First-principles data

| Formula | Space group | Theory | V/N [A^3/atom] |
|---|---|---|---|
| N4 Sc6 Si1 | I4/mmm | PBEsol | 13.2 |
| B1 Ga1 Ge2 O12 Si2 Tl2 | I4_1 | r2SCAN | 14.4 |
| B6 Be1 Sc4 | Cmmm | r2SCAN | 11.2 |
| C3 Sb1 Th4 | R-3m | r2SCAN | 22.2 |
| C6 Hf1 N3 Sc6 Ta2 | P-3m1 | r2SCAN | 11.8 |
| Mo2 N1 Re2 | R-3m | r2SCAN+rVV10 | 13.0 |
| Cu2 Mn3 S4 | Cc | r2SCAN | 18.9 |
| BeTe (beryllium telluride) | P6_3mc | r2SCAN+rVV10 | 22.4 |